Simulation summary

Within PBEsol on rescaled r2SCAN geometries, an interstitial Cl atom in MoSi<sub>2</sub> (moly disilicide) [I4/mmm, No. 139] (under 1 bar of Cl2, if no compound forms) (remark: not checked against measurements) is found to have a log10 of the chlorine solubility (atoms per host atom) at 100 °C of -107.3, a log10 of the chlorine solubility (atoms per host atom) at 400 °C of -61.7 and a log10 of the chlorine solubility (atoms per host atom) at 800 °C of -40.4. Within r2SCAN+rVV10 on rescaled r2SCAN geometries, an interstitial Cl atom in Hf (hafnium metal) [P6<sub>3</sub>/mmc, No. 194] (under 1 bar of Cl2, if no compound forms) (remark: not checked against measurements; beyond the dilute limit, so only a formal value) is found to have a log10 of the chlorine solubility (atoms per host atom) at 100 °C of 7.5, a log10 of the chlorine solubility (atoms per host atom) at 400 °C of 2.0 and a log10 of the chlorine solubility (atoms per host atom) at 800 °C of -0.5. Within RPBE on rescaled r2SCAN geometries, an interstitial Cl atom in V<sub>2</sub>AlC (vanadium aluminium carbide) [P6<sub>3</sub>/mmc, No. 194] (under 1 bar of Cl2, if no compound forms) (remark: not checked against measurements) is found to have a log10 of the chlorine solubility (atoms per host atom) at 100 °C of -52.3, a log10 of the chlorine solubility (atoms per host atom) at 400 °C of -31.4 and a log10 of the chlorine solubility (atoms per host atom) at 800 °C of -21.7. An interstitial Cl atom in IrSi (iridium monosilicide) [Pnma, No. 62] (under 1 bar each of HCl and H2, if no compound forms) was studied in r2SCAN (remark: not checked against measurements; the small cell strains the interstitial, raising its energy), where its log10 of the chlorine solubility (atoms per host atom) at 100 °C equals -83.4, its log10 of the chlorine solubility (atoms per host atom) at 400 °C equals -48.7 and its log10 of the chlorine solubility (atoms per host atom) at 800 °C equals -32.4.